First-principles data

| Crystal | Space group | System | Theory | Remark | Result |
|---|---|---|---|---|---|
| bare (111)-oriented palladium surface | - | F atom (bonded to C; one of 6 alike) of intact adsorbed hexafluoroacetylacetone (enol), adsorbed at a surface density of 0.95 × 10¹⁴ per cm² | PBEsol ΔSCF on r2SCAN+rVV10 geometries | not checked against measurements | core-level F 1s binding-energy shift (relative to F bonded to C in gaseous Hhfac, a mean over 6 such atoms, after adding the adsorbate-free surface's work function) -2.10 eV |
| GaN(0001) surface with 3/4 of the topmost Ga atoms terminated by OH and the remaining 1/4 by H₂O | - | F atom (in C5HF6O2, which has no bond to the surface; bonded to C; one of 6 alike) of reacted hexafluoroacetylacetone (enol) (split into C5HF6O2 (with no bond to the surface) and H (on O)), adsorbed at a surface density of 0.95 × 10¹⁴ per cm² | PBEsol ΔSCF on r2SCAN+rVV10 geometries | not checked against measurements; the slab has an unscreened polarization field; the surface is metastable, as it has a lower form; other products may be lower | core-level F 1s binding-energy shift relative to F bonded to C in gaseous Hhfac, a mean over 6 such atoms -1.61 eV |
| Si(100)-(2×1):Cl with Cl–Si–Si–Cl dimers | - | F atom (in F2S, which has no bond to the surface; bonded to S; one of 2 alike) of reacted SF4 (split into F2S (with no bond to the surface) and 2 × F (on Si)), adsorbed at a surface density of 0.85 × 10¹⁴ per cm² | PBEsol ΔSCF on r2SCAN+rVV10 geometries | not checked against measurements; other products may be lower; less sure, as electrons probably drifted into a level that the hole pulls down | F 1s BE shift from the 4-atom average of F bonded to S in gas-phase SF₄ -1.98 eV |
| β-Si₃N₄(0001) termination carrying 6.0 NH₂ + 6.0 NH per nm² | - | F atom (in C5H4F3O2, which has no bond to the surface; bonded to C; one of 3 alike) of reacted trifluoroacetylacetone (enol) (split into C5H4F3O2 (with no bond to the surface) and H (on N)), adsorbed at a surface density of 0.67 × 10¹⁴ per cm² | HSE06 ΔSCF on r2SCAN+rVV10 geometries | not checked against measurements; other products may be lower | core-level F 1s binding-energy shift (relative to F bonded to C in gaseous Htfac) -2.17 eV |
| hydroxylated monoclinic HfO2(001), with 7.6 bridging OH per nm² | - | F atom (bonded to Si; F-Si 1.64 Å) of intact adsorbed SiF4, coverage 0.95 per nm² | r2SCAN ΔSCF on r2SCAN+rVV10 geometries | not checked against measurements | F 1s core-level shift (CLS) from the line of F bound to Si in gas-phase SiF₄ -3.89 eV; F 1s CLS in the initial-state approximation, relative to F bonded to Si in isolated SiF₄ molecules -2.23 eV; final-state contribution to the F 1s core-level shift relative to F bonded to Si in gas-phase SiF₄ -1.66 eV |
| bare, unpassivated (001) surface of the C54 polymorph of TiSi₂ | - | F atom (bonded to C) of intact adsorbed CF, adsorbed at a surface density of 0.64 × 10¹⁴ per cm² | PBEsol ΔSCF on r2SCAN+rVV10 geometries | not checked against measurements; the thin slab distorts; the surface is metastable, as it has a lower form; at best metastable, as a reacted form is lower | F 1s BE shift (after adding the work function of the surface without adsorbates, reference: F attached to H in HF vapor) -4.96 eV |
| amorphous SiO2 with 4.1 OH per nm² | - | F atom (bonded to Ta; F-Ta 1.84 Å) of intact adsorbed TaF5, coverage 0.69 per nm² | PBEsol ΔSCF on r2SCAN+rVV10 geometries | not checked against measurements; one small patch, and a learned potential made the glass; the surface is metastable, as it has a lower form | F 1s BE shift from the 5-atom average of F bonded to Ta in gas-phase TaF₅ -1.07 eV |
| 4H-silicon carbide | - | nearest-neighbor Si_C–F_C pair, 4H polytype, charge -1, on the C site with 4 Si at 1.89 Å, atom: F with 1 Si at 1.60 Å, part of the defect | PBEsol ΔSCF on r2SCAN geometries | such values missed their lab check, which had only other elements | F 1s core-level shift with respect to F_C in the +1 charge state -1.86 eV |
| hydroxylated monoclinic ZrO2(-111), with 4.5 bridging OH per nm² | - | F atom (bonded to Cl) of intact adsorbed ClF3, coverage 0.75 per nm² | r2SCAN ΔSCF on r2SCAN+rVV10 geometries | not checked against measurements; at best metastable, as a reacted form is lower; less sure, as electrons probably drifted into a level that the hole pulls down | F 1s core-level binding energy shift ΔEB referenced to F in the 1.61 Å F–Cl bond of the free ClF₃ molecule -6.13 eV; final-state (screening) part of the F 1s shift (relative to F bonded to Cl in gaseous ClF3, 1.61 Å from its heavy neighbour) -2.49 eV |
| alpha-alumina | R3̄c | nearest-neighbor F_O–C_O pair, charge -3, atom: F with 2 Al at 1.78 to 1.89 Å and 2 O at 2.26 to 2.28 Å, part of the defect | HSE06 ΔSCF on r2SCAN geometries | such values missed their lab check, which had only other elements | F 1s core-level shift with respect to F_O in the +1 charge state -4.29 eV |
| bare (111)-oriented copper surface | - | F atom (bonded to Sn, and to Cu of the surface; one of 3 alike) of intact adsorbed SnF4, adsorbed at a surface density of 1.14 × 10¹⁴ per cm² | r2SCAN ΔSCF on r2SCAN+rVV10 geometries | not checked against measurements; partly dissociated, with a bond stretched by over 18% | F 1s BE shift (after adding the work function of the surface without adsorbates, reference: F attached to Sn in SnF₄ vapor) -4.42 eV; F 1s BE shift, initial-state part (adsorbate-free surface WF added, reference: F bonded to Sn in gas-phase SnF₄) -1.41 eV; F 1s BE shift due to final-state effects, referenced to F bound to Sn in SnF₄ vapor (WF of the adsorbate-free surface added to the BE) -3.01 eV |
| adsorbate-free hexagonal La₂O₃(0001) | - | F atom (bonded to 3 La of the surface; F-surface La 2.45 to 2.60 Å; one of 2 alike) of reacted NF3 (split into NO (with O from the slab, on La and O) and 3 × F (on La)), adsorbed at a surface density of 0.83 × 10¹⁴ per cm² | PBEsol ΔSCF on r2SCAN+rVV10 geometries | not checked against measurements; other products may be lower; a little less sure, as it converged slowly | F 1s core-level shift (CLS) from the line of F bound to N in gas-phase NF₃ -6.63 eV |